DFT results

ordered MoSe0.5Te1.5, sheet
functional: MS2
remark: doubtful
E_vac − E_CBM: 4.11 eV